First-principles data

[r2SCAN+rVV10] model SiOCH: methylated a-SiO2, 2.8 Si-CH3 nm⁻², 1.4 OH nm⁻², MoO2Cl2 adsorbed on a full inhibitor layer of bis(dimethylamino)dimethylsilane (bound by SiMe2(NMe2)2 + H* → SiC4H12N* + C2H7N; 0.7 per nm²), 1.45 nm² cell (remark: one patch of a glass that a learned potential made; the slab may have a lower form): shortest Mo–H distance between the molecule and the surface (Mo in the molecule, H in the surface) = 3.12 Å, precursor Mo height above the top non-hydrogen atom of the undisturbed layer = -1.1 Å, net charge of the adsorbed molecule by Bader charge analysis = -0.01 e